Simulation summary

## diffusion of the pair of substitutional Cu and a vacancy on N sites along the Σ3 (112)[1-10] symmetric tilt grain boundary in rock-salt TiN
DFT (r2SCAN) results
remark: not checked against measurements; a path might leave an antisite behind
migration barrier (along [11-1]): 5.13 eV
migration barrier in the easiest direction minus the bulk's: -0.24 eV
migration barrier in the easiest direction minus the bulk's, plus the segregation energy: -4.37 eV